First-principles data

| crystal | space group | system | theory | remark | result | expt. |
|---|---|---|---|---|---|---|
| NaNbS2 (sodium niobium sulfide) | P-6m2 | - | DFT-PBEsol | - | single-crystal elastic constant C33 151.3 GPa; single-crystal elastic constant C44 31.65 GPa; polycrystalline Poisson's ratio ν (Hill average) 0.261; vL (polycrystal) 5.835 km s⁻¹; shear sound speed (polycrystalline) 3.320 km s⁻¹; Debye temperature derived from elastic moduli 422.6 K | - |
| BaHfN2 | P4/nmm | - | DFT-PBEsol | - | single-crystal elastic constant C33 140.9 GPa; single-crystal elastic constant C44 33.64 GPa; polycrystalline Poisson's ratio ν (Hill average) 0.334; vL (polycrystal) 4.593 km s⁻¹; shear sound speed (polycrystalline) 2.295 km s⁻¹; Debye temperature derived from elastic moduli 295.4 K | - |
| TiGeO4 | I-4m2 | - | hybrid DFT (HSE06) | - | single-crystal elastic constant C33 276.4 GPa; single-crystal elastic constant C44 68.85 GPa; polycrystalline Poisson's ratio ν (Hill average) 0.335; vL (polycrystal) 8.215 km s⁻¹; shear sound speed (polycrystalline) 4.096 km s⁻¹; Debye temperature derived from elastic moduli 617.1 K | - |
| BaHfP2 (barium hafnium phosphide) | R-3m | - | hybrid DFT (HSE06) | - | single-crystal elastic constant C33 159.1 GPa; single-crystal elastic constant C44 62.36 GPa; polycrystalline Poisson's ratio ν (Hill average) 0.235; vL (polycrystal) 4.731 km s⁻¹; shear sound speed (polycrystalline) 2.785 km s⁻¹; Debye temperature derived from elastic moduli 316.5 K | - |
| Ta4Nb3 intermetallic | P6/mmm | - | DFT-PBEsol | - | single-crystal elastic constant C33 315.9 GPa; single-crystal elastic constant C44 31.86 GPa; polycrystalline Poisson's ratio ν (Hill average) 0.381; vL (polycrystal) 4.449 km s⁻¹; shear sound speed (polycrystalline) 1.952 km s⁻¹; Debye temperature derived from elastic moduli 250.2 K | - |
| Cr4ZnGa intermetallic | P4/nmm | - | DFT (r2SCAN) | not the ground state; doubtful: the cells may be in different spin or electronic states, so their differences needn't come from the stated change | single-crystal elastic constant C33 202.8 GPa; single-crystal elastic constant C44 117.9 GPa | - |
| HgSnSe (mercury tin selenide) | P3m1 | - | DFT (r2SCAN) | - | single-crystal elastic constant C33 20.26 GPa; single-crystal elastic constant C44 9.13 GPa; polycrystalline Poisson's ratio ν (Hill average) 0.344; vL (polycrystal) 2.140 km s⁻¹; shear sound speed (polycrystalline) 1.044 km s⁻¹; Debye temperature derived from elastic moduli 113.5 K | - |
| W4Nb5 intermetallic | P-3m1 | - | DFT-PBEsol | - | single-crystal elastic constant C33 352.1 GPa; single-crystal elastic constant C44 91.68 GPa; polycrystalline Poisson's ratio ν (Hill average) 0.357; vL (polycrystal) 5.045 km s⁻¹; shear sound speed (polycrystalline) 2.377 km s⁻¹; Debye temperature derived from elastic moduli 312.4 K | - |
| Mg3Hg3S4Se2 | P3m1 | - | DFT (r2SCAN) | - | single-crystal elastic constant C33 88.87 GPa; single-crystal elastic constant C44 14.04 GPa; polycrystalline Poisson's ratio ν (Hill average) 0.365; vL (polycrystal) 3.853 km s⁻¹; shear sound speed (polycrystalline) 1.778 km s⁻¹; Debye temperature derived from elastic moduli 202.5 K | - |
| Sc3PtNi2 intermetallic | P4/mmm | - | hybrid DFT (HSE06) | - | single-crystal elastic constant C33 208.2 GPa; single-crystal elastic constant C44 49.38 GPa; polycrystalline Poisson's ratio ν (Hill average) 0.312; vL (polycrystal) 5.061 km s⁻¹; shear sound speed (polycrystalline) 2.643 km s⁻¹; Debye temperature derived from elastic moduli 346.5 K | - |
| Bi3O4Br | P4/mmm | - | DFT-PBEsol | - | single-crystal elastic constant C33 74.70 GPa; single-crystal elastic constant C44 24.14 GPa; polycrystalline Poisson's ratio ν (Hill average) 0.279; vL (polycrystal) 3.558 km s⁻¹; shear sound speed (polycrystalline) 1.969 km s⁻¹; Debye temperature derived from elastic moduli 250.2 K | - |
| Ir4Cd3Si | I4/mmm | - | DFT-PBEsol | - | single-crystal elastic constant C33 232.8 GPa; single-crystal elastic constant C44 43.10 GPa; polycrystalline Poisson's ratio ν (Hill average) 0.389; vL (polycrystal) 4.216 km s⁻¹; shear sound speed (polycrystalline) 1.795 km s⁻¹; Debye temperature derived from elastic moduli 243.2 K | - |
| TiB2 (titanium boride) | P6/mmm | at the lattice parameters of CrB2 | hybrid DFT (HSE06) | - | single-crystal elastic constant C33 603.8 GPa; single-crystal elastic constant C44 336.1 GPa; polycrystalline Poisson's ratio ν (Hill average) 0.133; vL (polycrystal) 12.61 km s⁻¹; shear sound speed (polycrystalline) 8.205 km s⁻¹; Debye temperature derived from elastic moduli 1342 K | unstrained TiB2 (P6/mmm): C33 = 432 GPa (single crystal, dynamic resonance), C44 = 250 GPa (single crystal), Poisson's ratio = 0.11 (ceramic, hot pressed), longitudinal speed of sound = 11.3 km/s (ceramic, elastic shock wave velocity), transverse speed of sound = 7431 m/s (ceramic), Debye temperature = 807 K (calorimetric, low-temperature heat capacity) |
| TlSe-type TlInS2 | I4/mcm | - | DFT-PBEsol | - | single-crystal elastic constant C33 97.92 GPa; single-crystal elastic constant C44 11.28 GPa; polycrystalline Poisson's ratio ν (Hill average) 0.299; vL (polycrystal) 2.877 km s⁻¹; shear sound speed (polycrystalline) 1.539 km s⁻¹; Debye temperature derived from elastic moduli 175.6 K | - |
| ordered SnS1.5Te0.5 | P3m1 | - | rVV10 | - | single-crystal elastic constant C33 32.48 GPa; single-crystal elastic constant C44 7.50 GPa; polycrystalline Poisson's ratio ν (Hill average) 0.310 | - |
| AlPSnS | P3m1 | - | DFT (LDA) | - | single-crystal elastic constant C33 30.44 GPa; single-crystal elastic constant C44 19.82 GPa; polycrystalline Poisson's ratio ν (Hill average) 0.237 | - |